formula & case & method & remark & result \\
\hline
Si(100) 2×1 with both atoms of every dimer bearing one H & etch step (*Si)2(*SiH)SiH + Br2(g) → (*Si)(*SiH)SiHBr + *SiBr (Br2 breaking the Si-Si back bond), 1.18 nm² cell & HSE06-D3(BJ)//r2SCAN+rVV10 & not checked against measurements & reactant adsorption energy before reaction (negative means binding) -0.43 eV; ΔE from the separated reactants to the product -1.27 eV; reaction energy from the separated reactants to the product, at the best site found -1.42 eV \\
the gas-phase reaction As(NEt2)3 + NH3 → As(NH2)(NEt2)2 + HNEt2 & - & transition-state theory on ωB97M(2)//PBE0-D3(BJ) & not checked against measurements; the barrier from the reactants' complex may be much higher & log10 of the pseudo-first-order rate coefficient (s⁻¹) at 200 °C under 100 Pa of the co-reactant -13.8; log10 of the pseudo-first-order rate coefficient (s⁻¹) at 300 °C under 100 Pa of the co-reactant -11.0; log10 of the pseudo-first-order rate coefficient (s⁻¹) at 400 °C under 100 Pa of the co-reactant -9.1 \\
self-trapped holes (a peroxide at charge +2) in amorphous In-Ga-Zn oxide (In:Ga:Zn = 3:2:1) & on atoms within a few Å of an O site at the top of the valence band, originally bonded to Ga at 1.80 Å, Zn at 2.03 Å, In at 2.11 Å, Fermi level at the conduction band minimum, against the perfect film & HISS & a learned potential made the glass; not checked against measurements, and a related check on crystals missed; one site in one model & E_f (q = +2) 4.45 eV \\
CoAl(110) slab with one Ti atom substituted at the Al site 4.1 Å below its Al/Co-terminated surface & - & r2SCAN+rVV10 on rescaled rev-vdW-DF2 geometries & the same calculation in rev-vdW-DF2 missed its lab check on pure metals; the slab may have a lower magnetic state & substitution energy of Ti for Al relative to bulk Ti and bulk Al 0.07 eV \\
half-monolayer (2×1) phase of O in triply coordinated sites on Mo(110) & surface Mo atom (bonded to 2 O and 10 Mo, and to F of the adsorbate; 1.1 Å below the adsorbate-free surface's top heavy atom; one of 2 alike) beside reacted F2 (split into 2 × F (on Mo)), coverage 0.89 per nm² & r2SCAN+rVV10 & other products may be lower & min. Mo-O bond distance 2.03 Å; longest Mo–O bond length 2.06 Å; smallest bond length d(Mo–Mo) 2.68 Å; upper end of the Mo–Mo bond-length range 3.21 Å; surface–adsorbate Mo–F bond length 2.27 Å \\
amorphous In-Ga-Zn-O (In:Ga:Zn = 1:3:6) & Zn atom (bonded to 4 O at 1.85 to 2.25 Å), defect-free, quenched sample 3 & HSE06 on r2SCAN geometries & such values missed their lab check; a learned potential made the glass; the sign means little, as η is near 1 & C_Q(⁶⁷Zn) -38.6 MHz \\
hydrogen-terminated germanium (100)-(2×1) with one hydrogen atom at each end of every dimer & band of the bend of GeH bonded to three Ge (16 modes per cell), 1.3 nm² cell & rev-vdW-DF2 & not checked against measurements & surface-normal component of the infrared intensity per cell 1.5 km/mol \\
polar orthorhombic HfO2 (No. 29) with Y on 6.25% of cation sites, filling adjacent cation planes perpendicular to the b axis one after another, and compensating vacancies on 1.56% of O sites & stress-free, Hf30Y2O63 cell & r2SCAN+rVV10 & - & lattice parameter a 5.246 Å; b lattice parameter 5.034 Å; unit-cell edge c 5.069 Å \\